First-principles data

potassium copper selenide K₂Cu₃Se₃ (Cmcm)
functional: r2SCAN+rVV10
density ρ: 3.97 g/cm3
energy above the convex hull of competing phases: 109 meV per atom
cohesive energy of the solid: 3.40 eV atom⁻¹
density of states at the Fermi energy: 0.22 per eV per atom

intermetallic Ga₃Al (Pm3̄m)
functional: GGA-PBEsol
density ρ: 5.70 g/cm3
energy above the convex hull of competing phases: 30 meV per atom
density of states at the Fermi energy: 0.39 per eV per atom

MgCd2P2 (P-3m1)
functional: r2SCAN+rVV10
density ρ: 5.08 g/cm3
energy above the convex hull of competing phases: 42 meV per atom
cohesive energy of the solid: 2.62 eV atom⁻¹

LaIrTe (Pnma)
functional: r²SCAN
density ρ: 10.23 g/cm3
cohesive energy of the solid: 5.51 eV atom⁻¹
density of states at the Fermi energy: 0.181 per eV per atom

Li₅Ge₃Sb (Amm2)
functional: GGA-PBEsol
density ρ: 4.03 g/cm3
density of states at the Fermi energy: 0.30 per eV per atom

manganese silicon nitride (Pmc2₁)
functional: r²SCAN
density ρ: 4.36 g/cm3
energy above the convex hull of competing phases: 44 meV per atom
cohesive energy of the solid: 5.37 eV atom⁻¹
expt.: MnSiN2 (β-NaFeO2 type, Pna21): density = 4.22 g/cm³ (directly measured, not X-ray)

platinum selenide PtSe (P4₂/m)
functional: r²SCAN
density ρ: 11.46 g/cm3
cohesive energy of the solid: 4.48 eV atom⁻¹

sodium indium selenide NaInSe₂ (R3̄m)
functional: r2SCAN+rVV10
density ρ: 5.19 g/cm3
cohesive energy of the solid: 3.31 eV atom⁻¹

V₅Si₂P₂ (Cmce)
functional: GGA-PBEsol
density ρ: 5.37 g/cm3
energy above the convex hull of competing phases: 113 meV per atom
density of states at the Fermi energy: 1.08 per eV per atom

magnesium nickel manganese oxide Mg₆Ni₃Mn₂O₁₂ (C2)
functional: r2SCAN+U
density ρ: 4.64 g/cm3
energy above the convex hull of competing phases: 40 meV per atom

Ta₅As₄Se (P6̄m2)
functional: GGA-PBEsol
density ρ: 12.51 g/cm3
energy above the convex hull of competing phases: 44 meV per atom
density of states at the Fermi energy: 0.32 per eV per atom

half-Heusler LiInSi
functional: r²SCAN
density ρ: 4.12 g/cm3
energy above the convex hull of competing phases: 38 meV per atom
cohesive energy of the solid: 3.09 eV atom⁻¹

Ba₄CaTiNb₂O₁₂ (Cm)
functional: r²SCAN
density ρ: 5.91 g/cm3
energy above the convex hull of competing phases: 7 meV per atom
cohesive energy of the solid: 6.37 eV atom⁻¹

ScHO (F-43m)
functional: r²SCAN
density ρ: 3.51 g/cm3
energy above the convex hull of competing phases: 25 meV per atom
cohesive energy of the solid: 5.45 eV atom⁻¹

SnC2NH8I3 (P1)
functional: optB86b-vdW
density ρ: 3.49 g/cm3

intermetallic CoPd₅ (Cmmm)
functional: r²SCAN
density ρ: 11.29 g/cm3
cohesive energy of the solid: 4.22 eV atom⁻¹
density of states at the Fermi energy: 0.79 per eV per atom

AgSn₂SbTe₂Se₂ (Cmmm)
functional: r2SCAN+rVV10
density ρ: 6.63 g/cm3
energy above the convex hull of competing phases: 51 meV per atom
cohesive energy of the solid: 3.16 eV atom⁻¹
density of states at the Fermi energy: 0.11 per eV per atom

wurtzite-derived zinc titanium nitride
functional: r²SCAN
density ρ: 4.89 g/cm3
energy above the convex hull of competing phases: -57 meV per atom
cohesive energy of the solid: 4.99 eV atom⁻¹

YGeH (Cmcm)
functional: vdW-DF-cx
density ρ: 5.95 g/cm3
energy above the convex hull of competing phases: -51 meV per atom
density of states at the Fermi energy: 0.19 per eV per atom

Sc3As2Se (Immm)
functional: r²SCAN
density ρ: 4.92 g/cm3
energy above the convex hull of competing phases: -3 meV per atom
cohesive energy of the solid: 5.12 eV atom⁻¹
density of states at the Fermi energy: 0.30 per eV per atom

intermetallic Hf₂RhIrBi₂ (P4̄m2)
functional: r2SCAN+rVV10
density ρ: 13.72 g/cm3
energy above the convex hull of competing phases: 3 meV per atom
cohesive energy of the solid: 6.03 eV atom⁻¹

BaCaLa₂O₂F₆ (Pmma)
functional: r²SCAN
density ρ: 5.11 g/cm3
energy above the convex hull of competing phases: 31 meV per atom
cohesive energy of the solid: 6.07 eV atom⁻¹

CrC2O4F6 (R-3m)
functional: r2SCAN+rVV10
density ρ: 2.15 g/cm3
energy above the convex hull of competing phases: 176 meV per atom
cohesive energy of the solid: 4.51 eV atom⁻¹

cesium potassium selenide Cs₂K₂Se (R3̄m)
functional: r²SCAN
density ρ: 2.29 g/cm3
energy above the convex hull of competing phases: 73 meV per atom
cohesive energy of the solid: 1.84 eV atom⁻¹
density of states at the Fermi energy: 0.35 per eV per atom

magnesium metaborate (P2₁)
functional: r²SCAN
density ρ: 3.27 g/cm3
cohesive energy of the solid: 6.35 eV atom⁻¹

MgAl₃SiP₅ (C222)
functional: r2SCAN+rVV10
density ρ: 2.33 g/cm3
energy above the convex hull of competing phases: 37 meV per atom
cohesive energy of the solid: 4.17 eV atom⁻¹

intermetallic YGa (Cmcm)
functional: r²SCAN
density ρ: 5.51 g/cm3
energy above the convex hull of competing phases: -35 meV per atom
cohesive energy of the solid: 4.25 eV atom⁻¹
density of states at the Fermi energy: 0.54 per eV per atom

intermetallic YMg₉ (P6̄m2)
functional: r²SCAN
density ρ: 2.15 g/cm3
energy above the convex hull of competing phases: 64 meV per atom
cohesive energy of the solid: 1.93 eV atom⁻¹
density of states at the Fermi energy: 0.53 per eV per atom

full-Heusler Ru₂ZrSn
functional: r²SCAN
density ρ: 10.28 g/cm3
cohesive energy of the solid: 6.04 eV atom⁻¹
density of states at the Fermi energy: 0.021 per eV per atom

copper oxide Cu₁₅O₈ (R3̄m)
functional: r²SCAN
density ρ: 6.14 g/cm3
energy above the convex hull of competing phases: 51 meV per atom
cohesive energy of the solid: 4.01 eV atom⁻¹
density of states at the Fermi energy: 0.43 per eV per atom

SrNi2Ge (P63/mmc)
functional: GGA-PBEsol
density ρ: 6.18 g/cm3
density of states at the Fermi energy: 0.58 per eV per atom

Lu6WO12 (P21/c)
functional: r²SCAN
density ρ: 9.67 g/cm3
energy above the convex hull of competing phases: 43 meV per atom
cohesive energy of the solid: 7.13 eV atom⁻¹